Calculated properties

C in place of one Si atom in the top plane of the Si-terminated CoSi2(111) surface / BEEF-vdW on rescaled rev-vdW-DF2 geometries (remark: the same calculation in rev-vdW-DF2 missed its lab check on pure metals; the thin clean slab is slightly more stable with its upper planes slid; reference state: a whole plane shifted sideways, so it may depend on the slab's size) / energy of segregation from the corresponding site 6.1 Å deep to this site (negative if favorable): -0.57 eV
Al₂O₃(0001) (α phase, clean surface), surface Al atom (bonded to 5 O; 1.5 Å below the adsorbate-free surface's top heavy atom) beside reacted CF2 (split into CF (on Al and O) and F (on Al)), coverage 0.73 per nm² / HSE06 ΔSCF on r2SCAN+rVV10 geometries (remark: its lab check passed, but had no case like this; other products may be lower) / aluminum 2p3/2 core-electron binding energy shift (ΔCEBE) from the same level in the substrate: 0.34 eV